Simulation summary

With RPBE, we obtain for Si at the Σ5 (310)[001] symmetric tilt grain boundary in fcc Ir (one solute atom per 0.94 nm²) (remark: the same calculation in r2SCAN missed its lab check) an E_seg,min (from a bulk Ir substitutional site, negative if bound) of -0.89 eV.
With scalar-relativistic ωB97M-V, we obtain for a neutral S atom interacting with a neutral Rh atom in vacuum (lowest-energy state found, with respect to the isolated atoms) (remark: not checked against measurements) a V(r = 0.6 Å) of 752.0 eV, a V(r = 0.7 Å) of 456.1 eV, a V(r = 0.8 Å) of 280.2 eV, a V(r = 0.9 Å) of 167.4 eV, a V(r = 1 Å) of 99.69 eV and a V(r = 1.1 Å) of 59.47 eV.
With r²SCAN, we obtain for an H atom (neighbours Zn at 1.74 Å (which has 4 O), Zn at 1.76 Å (4 O); nearest O at 2.41 and 2.43 Å) with the most spin in its sphere at interstitial H (charge 0; as H on metal; nearest metals Zn at 1.7 Å, Zn at 1.8 Å, Zn at 2.5 Å, Zn at 2.8 Å and Zn at 2.8 Å) in amorphous In-Zn mixed oxide with a molar In-to-Zn ratio of 1:3 (remark: a learned potential made the glass; the structure isn't a minimum in HSE06; this form is never the stable one in HSE06) an isotropic hyperfine coupling a_iso(¹H) of 680 MHz, a principal hyperfine parameter A_ii of ¹H (smallest in magnitude) of 678 MHz, a ¹H HFCC (intermediate-magnitude principal component) of 680 MHz and a largest-magnitude principal value of the ¹H hyperfine tensor of 682 MHz.
Calculations on an O atom (bonded to 1 In and 3 Zn; 3.63 Å from the defect) at an O vacancy (charge +2; the missing O was bonded to 2 In and 2 Zn; nearest metals In at 2.2 Å, Zn at 2.3 Å, Zn at 2.4 Å, In at 2.6 Å and Zn at 3.4 Å) in amorphous In-Zn mixed oxide with a molar In-to-Zn ratio of 1:2 with HSE06 on r2SCAN geometries (remark: such values missed their lab check; a learned potential made the glass; includes a lasting rearrangement of the glass) yield a ¹⁷O quadrupole coupling constant (C_Q) of 2.91 MHz.
With LC-ωPBE-D3(BJ)/SMD//B3LYP-D4 with no outer waters and a literature proton hydration energy, we obtain for the ionization of C₆H₈N₃O₂⁻ to its conjugate base C₆H₇N₃O₂²⁻ and H⁺ in aqueous solution (ligand, in any protonation state: L-histidinate) (remark: the same calculation in ωB97M-V/SMD missed its lab check; the method's mean absolute error on like measurements is 3.8 log units) a pK_a at 25 °C of 20.7.
Calculations on monoclinic (P21/c) HfO2 (clamped to the polar phase's (011) plane at -3% biaxial strain, in its own lowest orientation) with GGA-PBEsol (remark: not checked against measurements) yield a shortest edge length of the pseudo-cubic unit cell of 5.071 Å, an intermediate axis length of the pseudocubic unit cell of 5.136 Å and a longest pseudocubic lattice parameter of 5.367 Å.
With r2SCAN+rVV10, we obtain for a 6-atom Cu cluster on bare bixbyite In2O3(111) (adsorbed without reacting with the surface) (remark: this method missed its lab check) an energy of the heaped or upright form less the flat-lying form of -0.12 eV.
With harmonic transition-state theory on r2SCAN+rVV10//rev-vdW-DF2, we obtain for the reaction cyclo[CH(Si)CHCHCHCH]* → (Cp)* + Si* on Si-terminated CoSi2(111) (remark: the same calculation in rev-vdW-DF2 missed its lab check on barriers) a log₁₀ of the forward rate constant k_f (s⁻¹) at 200 °C of 4.1, a log₁₀ of the forward rate constant k_f (s⁻¹) at 300 °C of 5.6, a log₁₀ of the forward rate constant k_f (s⁻¹) at 400 °C of 6.7 and a common logarithm of the rate constant of the back reaction in s⁻¹ per site, at 300 °C and unit coverages of 7.5.